Computed values

GAM predicts that V<sub>Ni</sub><sup>×</sup> in Ni2 W1 (space group Immm) (27-atom simulation cell) has a density of states within about 0.4 eV of the Fermi energy of 0.649 states/eV per atom. DFT (PBEsol) gives the Fe2 Ni2 Pd1 Pt1(101) surface (space group P4/mmm) (slab thickness = 10.2 Å) a net spin moment of 1.3 Bohr magnetons per atom. DFT (PBEsol) predicts that the In2 Pd2 Sc1(0001) surface (space group P-3m1) (slab thickness = 16.4 Å) has a surface formation energy of 1.1 J/m2. Experimentally, Ga2S3 (Cc) has a band gap of 3.2 eV. hybrid DFT (HSE06) gives gallium sesquisulfide (space group Cm) a calculated maximum gap around the Fermi energy of 2.518 eV and a calculated ε(lowest unoccupied) − ε(highest occupied) of 2.518 eV. DFT (PBEsol) gives Co8 V5 (space group R-3m) an E<sub>f</sub> of -0.1 eV atom⁻¹. PET-OMAD-S (machine-learned potential) gives HfAgZn (space group I4mm) (remark: without LO-TO splitting) a maximum zone-center phonon frequency (no LO-TO splitting) of 182 cm^-1. rVV10 predicts that the (10-10) surface of Ti6GeSi2 (space group P-62m) (17.8 Å film) has a workfunction of 4.2 eV. hybrid DFT (HSE06) predicts that Se<sub>O</sub> in ferroelectric lithium metatantalate (space group R3c) (1/24 substitution) has a unit-cell parameter a of 5.222 Å, a c of 13.98 Å, an average of the 4 shortest interatomic distances from the doping site of 2.438 Å and a ΔV<sub>atom</sub>/V<sub>atom</sub> of 5.015 %. DFT (PBEsol) predicts that the Pt1 Sr1 Zn1(100) surface (space group P4/nmm) (slab thickness = 8.7 Å) (remark: doubtful) has a density of states within about 0.2 eV of the Fermi energy of 0.364 states/eV per atom. HISS+SOC gives the Al1 Au4 Pd1(010) surface (space group Amm2) (slab thickness = 8.0 Å) (remark: doubtful: it includes the strain energy of another functional's geometry) a surface formation energy of 1.1 J/m2. LAK gives the Cs2 I6 Po1(111) surface (space group Fm-3m) (slab thickness = 20.3 Å) an ionization potential of 6.1 eV. DFT (r2SCAN) gives the Al2 Ga3 P5(100) surface (space group C2) (slab thickness = 12.9 Å) an electron affinity (EA) of 3.6 eV. DFT (LDA) gives Ca2 Pb2 S3 Te1 (space group I4/mmm) (remark: doubtful: it includes the strain energy of another functional's geometry) a CaPbTe<sub>2</sub>–CaPbS<sub>2</sub> mixing energy (P4/mmm endmembers as reference) of 67.32 meV/atom. PBEsol+D3 predicts that the Lu1 Na1 Po2(11-20) surface (space group R-3m) (slab thickness = 4.4 Å) (remark: doubtful: it includes the strain energy of another functional's geometry) has a surface formation energy of 0.6 J/m2. PET-OMAD-S (machine-learned potential) predicts that the Al1 Au2(110) surface (space group Fm-3m) (slab thickness = 4.2 Å) has a surface formation energy of 1.0 J/m2. DFT (r2SCAN) gives Ti2Ag (space group P2/m) (remark: doubtful) a net spin moment of 0.8 Bohr magnetons per atom. DFT (PBEsol) gives H<sub>i</sub><sup>×</sup> in cubic CsFeF<sub>3</sub> (35-atom simulation cell) a density of states within about 0.4 eV of the Fermi energy of 0.647 states/eV per atom, a spin polarisation near the Fermi level of -100 %, a cell spin magnetic moment of 29 μB and a maximum spin magnetic moment on a single atom of 3.554 μB. DFT (r2SCAN) predicts that Al1 Cr4 V1 (space group F-43m) has a density of states within about 0.4 eV of the Fermi energy of 0.539 states/eV per atom. DFT (PBEsol) predicts that V<sub>Ru</sub><sup>×</sup> in Fe2 Ru1 Zr3 (space group P4/mmm) (24-atom simulation cell) has a density of states within about 0.4 eV of the Fermi energy of 0.669 states/eV per atom, a spin polarisation near the Fermi level of 11.41 %, a cell spin magnetic moment of 1.514 μB and a maximum spin magnetic moment on a single atom of 0.443 μB. WC predicts that the Ga1 Ge1 Y1(11-20) surface (space group P3m1) (slab thickness = 10.3 Å) (remark: doubtful: it includes the strain energy of another functional's geometry) has a surface formation energy of 1.1 J/m2. DFT (r2SCAN) gives Al1 As4 In3 (space group Amm2) a cell volume per atom of 27 Å3/atom. HSE06+D3 gives a sheet of strontium hydride iodide (space group P4/nmm) (N = 2 layers) a cleaving energy of 0.2 J/m2. MACE-MPA-0 (machine-learned potential) predicts that a neutral Mo vacancy (site 1 of 7) in Ti3Mo13 (space group Amm2) (32-atom cell, Ti-rich) has a ΔE<sub>f</sub> of 2.9 eV. DFT (LDA) gives F substituting for O (site 2 of 3) in Bi3GaO6 (space group P21/c) (1 in 24) (remark: doubtful: it includes the strain energy of another functional's geometry) a substitution energy of -0.7 eV. MS-PBEl predicts that Br substituting for Te in Zr6RuTe2 (space group P31m) (1 in 6) has a density of states within about 0.4 eV of the Fermi energy of 0.783 states/eV per atom. rVV10 gives a sheet of Ni5 Se2 Sn1 (space group I4/mmm) (N = 2 layers) a density of states within about 0.2 eV of the Fermi energy of 0.661 states/eV per atom. DFT (PBEsol) gives As1 Cu1 Ga2 Se2 (space group Cmc2<sub>1</sub>) a cell volume per atom of 22 Å3/atom. r2SCAN+rVV10 gives the Cr4 Mo3 V2(10-10) surface (space group P-3m1) (slab thickness = 10.9 Å) a density of states within about 0.2 eV of the Fermi energy of 0.679 states/eV per atom. MACE-MPA-0 (machine-learned potential) predicts that Ti3Ni2Si4 (space group C2/m) has a frequency of the lowest Γ-point optical mode (negative values denote imaginary frequencies) of 117.2 cm^-1. DFT (r2SCAN) gives Bi substituting for As (site 4 of 4) in Zr7As4 (space group P-1) (1 in 16) a substitution energy of 2.3 eV. DD-r2SCANH predicts that Fe<sub>Si</sub> in CdI2-type silicon(IV) sulfide (1/9 substitution) (remark: doubtful) has a calculated maximum gap around the Fermi energy of 1.319 eV. DFT (PBEsol) predicts that K1 La2 Na1 O12 Sn4 (space group I4/mmm) has an E<sub>f</sub> of -2.2 eV atom⁻¹.